{"formula": "ordered Ga0.25Al0.75N", "sg": "P-43m", "case": "+3.6% shear strain between [001] and [110]", "xc": "PBE", "hole mass (harmonic mean over directions) [m_e]": 0.670}
{"formula": "cubic perovskite CsCaF3", "xc": "LDA", "remark": "doubtful", "hole mass (harmonic mean over directions) [m_e]": 3.568}
{"formula": "Sn3N4", "sg": "I-43d", "xc": "GLLB-SC", "remark": "doubtful", "hole mass (harmonic mean over directions) [m_e]": 1.206}
{"formula": "PbZnSnSe4", "sg": "I-4", "xc": "rev-vdW-DF2", "hole mass (harmonic mean over directions) [m_e]": 1.153}
{"formula": "YInN2", "sg": "P3m1", "xc": "PBE", "remark": "doubtful", "hole mass (harmonic mean over directions) [m_e]": 2.136}
{"formula": "Mg2CdZnO4", "sg": "Imm2", "xc": "PBE", "hole mass (harmonic mean over directions) [m_e]": 0.758, "energy relative to the P4mm order with 29% unlike pairs [meV/atom]": -1.848}
{"formula": "Cu2S", "sg": "Pn-3m", "xc": "PBEsol", "hole mass (harmonic mean over directions) [m_e]": 0.457, "elastic constant C11 [GPa]": 77.74, "elastic constant C12 [GPa]": 75.20, "elastic constant C44 [GPa]": -0.40, "measured": "Cu2S (γ): hole mass = 0.58 m_e (single crystal, 300 K, thermoelectric power)"}
{"formula": "W2Mo2S5Se3", "sg": "Cm", "xc": "PBE+D3(BJ)", "hole mass (harmonic mean over directions) [m_e]": 0.769}
{"formula": "Sr2HfTiO6", "sg": "P4/mmm", "xc": "PBEsol", "remark": "doubtful", "hole mass (harmonic mean over directions) [m_e]": 1.258}
{"formula": "TiSiC2", "sg": "P3m1", "xc": "PBE", "hole mass (harmonic mean over directions) [m_e]": 0.764}
{"formula": "InGa5Te6", "case": "2D slab, +2.4% biaxial strain in its plane", "xc": "PBEsol", "hole mass (harmonic mean over directions) [m_e]": 0.367, "energy relative to the unstrained cell [meV/atom]": 7.198, "mean in-plane stress, positive in tension [N/m]": 1.188}
{"formula": "Ga3Al2B3N8", "sg": "Pmm2", "xc": "PBE+D3(BJ)", "remark": "doubtful", "hole mass (harmonic mean over directions) [m_e]": 0.698}